Compound  Symmetry  Case  Theory  Ionization potential [eV]
Cd2HgSSe2  P3m1, No. 156  (11-20) surface, 8.5 Å film  r²SCAN  5.90
HfS2  R-3m, No. 166  two-dimensional structure, 1 layer  optB88-vdW  6.74